Computed values

Q: What does HSE06 ΔSCF on r²SCAN geometries give for a S–H defect pair (S_O–H_i) in m-hafnium dioxide (charge +1, on the O site with 3 Hf at 2.04 to 2.14 Å, atom: O with 1 H at 0.98 Å, 3 Hf at 2.22 to 2.27 Å, 2 O at 2.53 to 2.66 Å and 1 S at 2.67 Å, 1.0 Å from the defect) (remark: such values missed their lab check)?
A: The ΔEB(O 1s) relative to the same site in the perfect lattice is 2.19 eV and the ΔEB(O 1s) relative to the perfect-crystal O site average is 1.93 eV.

Q: What does PBEsol ΔSCF on r²SCAN geometries give for interstitial H next to interstitial O in InGaZnO4 in P2/m (Ga and Zn ordered in rows, charge -1, atom: O with 2 Ga at 1.80 to 1.99 Å and 2 Zn at 2.13 to 2.20 Å, 2.3 Å from the defect) (remark: such values missed their lab check)?
A: The ΔEB(O 1s) relative to the same site in the perfect lattice is -1.19 eV and the ΔEB(O 1s) relative to the perfect-crystal O site average is -0.93 eV.

Task: estimate the HSE06 ΔSCF on r²SCAN geometries result for a hydroxyl's O at interstitial H (charge -1; with two electrons trapped on metals) in a-InGaZnO (In:Ga:Zn = 2:1:2) (remark: a learned potential made the glass; without the cell's charged background, about 0.2 eV higher per unit of positive charge; most sites may ionize in a larger cell; some sites aren't minima in HSE06; most sites include a lasting rearrangement of the glass; most sites are probably less stable than at charge +1).
Answer: O 1s ⟨ΔEb⟩ over 16 sites (zero at the mean O binding energy of the film without defects) 0.92 eV, lowest O 1s core-level shift among 16 sites, relative to the mean O 1s binding energy of the defect-free film -0.11 eV, ΔBE(O 1s) relative to the O mean in the defect-free film (max of 16 sites) 1.71 eV, average O 1s BE shift for the 3 sites with 2 In and 1 Zn nearest neighbors (vs. the O mean in the defect-free film) 0.84 eV, average O 1s BE shift for the 3 sites with 1 In and 1 Zn nearest neighbors (vs. the O mean in the defect-free film) 0.30 eV and average O 1s BE shift for the 3 sites with 1 In and 2 Zn nearest neighbors (vs. the O mean in the defect-free film) 0.98 eV

Task: estimate the r²SCAN ΔSCF result for Y on Zr's site next to interstitial H in HfZrO4 in Pc (polar orthorhombic phase, Hf and Zr in alternate (001) planes, charge 0, atom: O with 1 Hf at 2.06 Å, 1 Zr at 2.08 Å and 1 Y at 2.15 Å, 2.1 Å from the defect) (remark: such values missed their lab check).
Answer: ΔEB(O 1s) relative to the same site in the perfect lattice -0.29 eV, ΔEB(O 1s) relative to the perfect-crystal O site average -0.51 eV, initial-state contribution to the O 1s core-level shift relative to the same site in the perfect crystal -0.38 eV and final-state term of the O 1s CLS (referenced to the equivalent site in the defect-free bulk) 0.09 eV

Task: estimate the PBEsol ΔSCF on r²SCAN+rVV10 geometries result for an O atom (in Cl3H2HfO3Ti; bonded to Ti and Hf) of the adsorbed product of the step Hf-O-H* + TiCl4 → Hf-O-TiCl3* + HCl (earlier: HfCl4 binds at O-H and loses Cl as HCl, then H2O replaces the grafted group's Cl with OH, releasing HCl (three times)) on α-cristobalite SiO2(101) with 4.9 single silanols per nm² (coverage 0.61 per nm²) (remark: not checked against measurements; the product may have lower forms).
Answer: O 1s binding energy shift relative to O bonded to 2 H in gas-phase H2O -3.26 eV

Task: estimate the r²SCAN ΔSCF on HSE06 geometries result for an O atom (bonded to 1 Si at 1.65 Å and 2 In at 2.17 to 2.18 Å; 3.1 Å from the defect's centre; 0.1 Å into the amorphous InGaZnO4 from the interface) at an O vacancy with added N (charge +4; spin moment 1 μB; 0.4 Å into the amorphous SiO2 from the interface) in a stack of a-SiO2/a-InGaZnO4 stack (remark: atoms' shifts narrowly missed their lab check; one small model of the interface; the mean of any spin-split line; includes a wider rearrangement of the stack; atoms move off their sites; the passivant doesn't stay bonded at the defect).
Answer: O 1s core-level shift with respect to the mean binding energy in the interior of a-InGaZnO4 without the defect 2.01 eV

Task: estimate the HSE06 ΔSCF result for an O atom (bonded to 1 Si at 1.61 Å and 2 Hf at 2.26 to 2.29 Å; 4.7 Å from the defect's centre; 0.2 Å into the monoclinic HfO2 from the interface) at an O vacancy with 2 La in place of 2 Hf beside it (charge 0; 0.9 Å into the monoclinic HfO2 from the interface) in a stack of monoclinic HfO2(001)/amorphous SiO2 stack (remark: atoms' shifts narrowly missed their lab check; one small model of the interface; includes a wider rearrangement of the stack).
Answer: ΔEB(O 1s) relative to the average inside defect-free monoclinic HfO2 0.62 eV

Q: What does r²SCAN ΔSCF give for an O atom (of a hydroxyl; neighbours Ga at 1.95 Å (which has 4 O), Zn at 2.08 Å (4 O), Zn at 2.10 Å (5 O); H at 0.992 Å; 0.99 Å from the defect) at interstitial H (charge -1; as a hydroxyl; nearest metals Ga at 2.3 Å, Ga at 2.4 Å, Zn at 2.6 Å, Zn at 2.6 Å and Zn at 2.6 Å) in a-InGaZnO (In:Ga:Zn = 2:1:1) (remark: a learned potential made the glass; it may ionize in a larger cell; metals trap two of the electrons, and in HSE06 such forms are almost never as stable as charge +1; without the cell's charged background, about 0.2 eV higher per unit of positive charge)?
A: The O 1s core-level binding energy shift relative to the O average in the defect-free film is 1.56 eV.

Q: What does LAK ΔSCF on r²SCAN geometries give for an O atom (of a hydroxyl; neighbours Zn at 2.01 Å (which has 4 O), Zn at 2.09 Å (5 O), In at 2.21 Å (6 O); H at 0.974 Å; 0.97 Å from the defect) at interstitial H (charge +1; as a hydroxyl; nearest metals Zn at 2.3 Å, Zn at 2.5 Å, Zn at 2.5 Å, In at 2.6 Å and Ga at 2.7 Å) in amorphous In-Ga-Zn oxide (In:Ga:Zn = 1:1:4) (remark: a learned potential made the glass; without the cell's charged background, about 0.2 eV higher per unit of positive charge)?
A: The O 1s core-level binding energy shift relative to the O average in the defect-free film is 2.00 eV.

Task: estimate the HSE06 ΔSCF on r²SCAN geometries result for an O atom (neighbours Zn at 1.98 Å (which has 4 O), In at 2.14 Å (5 O), In at 2.15 Å (5 O), In at 2.22 Å (5 O); 2.43 Å from the defect) at an O vacancy holding one H (charge +1; as H on metal; the missing O was bonded to 4 In; nearest metals In at 2.1 Å, In at 2.1 Å, In at 2.4 Å, In at 2.5 Å and In at 3.6 Å) in In-Zn-O in the amorphous phase (In:Zn at. ratio 1:1) (remark: not checked against measurements; a learned potential made the glass; without the cell's charged background, about 0.2 eV higher per unit of positive charge).
Answer: O 1s core-level binding energy shift relative to the O average in the defect-free film 0.09 eV

Q: What does PBEsol ΔSCF on HSE06 geometries give for an O atom (bonded to 2 Si at 1.61 to 1.70 Å with an angle of 160°; 1.7 Å from the defect's centre; at the Si/SiO2 interface at the channel's lower face) at a Si dangling bond (backed by two Si and one O) (charge -1; 0.1 Å into the Si from the Si/SiO2 interface at the channel's lower face) in a stack of HfO2/SiO2 gate stack on Si(001) (remark: atoms' shifts narrowly missed their lab check; one small model of the interface)?
A: The defect-induced shift in the O 1s binding energy of the same atom is -0.91 eV, the initial-state contribution to the O 1s core-level shift relative to the same atom without the defect is -0.68 eV and the final-state term of ΔEB(O 1s) relative to the same atom in the defect-free model is -0.23 eV.

Q: What does LAK ΔSCF on r²SCAN geometries give for an O atom (of a hydroxyl; neighbours Ga at 1.88 Å (which has 4 O), Ga at 1.99 Å (5 O); H at 0.974 Å; 0.97 Å from the defect) at an O vacancy holding two H (charge +2; as one H on metal and a hydroxyl; the missing O was bonded to 3 Ga; nearest metals Ga at 1.8 Å, Ga at 1.9 Å, Ga at 2.2 Å, Ga at 3.4 Å and Ga at 3.7 Å) in Ga-Zn-O in the amorphous phase (Ga:Zn at. ratio 5:1) (remark: a learned potential made the glass; without the cell's charged background, about 0.2 eV higher per unit of positive charge)?
A: The O 1s core-level binding energy shift relative to the O average in the defect-free film is 1.77 eV.

Task: estimate the PBEsol ΔSCF on r²SCAN+rVV10 geometries result for an O atom (in C5H13O2Si; bonded to C and Si) of reacted Si(nPr)(OMe)3 (split into C5H13O2Si (on Mo) and CH3O (on Mo)) on adsorbate-free Mo (110) facet (surface concentration Γ = 0.65 nm⁻²) (remark: not checked against measurements; other products may be lower).
Answer: core-level O 1s binding-energy shift (relative to O bonded to C and Si in gaseous Si(nPr)(OMe)3, after adding the adsorbate-free surface's work function) -0.86 eV

Task: estimate the PBEsol ΔSCF on HSE06 geometries result for an O atom (bonded to 2 Al at 1.67 to 1.69 Å with an angle of 123°; 6.3 Å into the amorphous Al2O3 from the interface) in a stack of Al2O3 on Ge(001) (remark: atoms' shifts narrowly missed their lab check; one small model of the interface).
Answer: O 1s binding energy shift relative to the average inside the amorphous Al2O3 -1.06 eV, initial-state contribution to the O 1s core-level shift relative to the mean line inside the amorphous Al2O3 -1.09 eV and final-state part of the O 1s CLS (vs. a-Al2O3 interior mean) 0.03 eV

Q: What does r²SCAN ΔSCF on HSE06 geometries give for an O atom (bonded to 3 Al at 1.77 to 1.82 Å; 1.4 Å into the amorphous Al2O3 from the interface) in a stack of a-Al2O3/a-InGaZnO4 stack (remark: atoms' shifts narrowly missed their lab check; one small model of the interface; the band offset between the layers probably has the wrong sign)?
A: The O 1s binding energy shift relative to the average inside the amorphous InGaZnO4 is 1.30 eV.

Task: estimate the LAK ΔSCF on r²SCAN geometries result for an O atom (neighbours Ga at 1.85 Å (which has 4 O), Zn at 1.90 Å (4 O), Zn at 1.92 Å (4 O), In at 2.63 Å (4 O); 3.37 Å from the defect) at an O vacancy holding one H (charge -1; as H on metal; the missing O was bonded to 2 In and 1 Ga; nearest metals In at 1.4 Å, In at 1.8 Å, Ga at 2.3 Å, Zn at 3.4 Å and Zn at 3.4 Å) in a-InGaZnO (In:Ga:Zn = 1:3:2) (remark: not checked against measurements; a learned potential made the glass; metals trap two of the electrons, and in HSE06 such forms are almost never as stable as charge +1; without the cell's charged background, about 0.2 eV higher per unit of positive charge).
Answer: O 1s core-level binding energy shift relative to the O average in the defect-free film -0.11 eV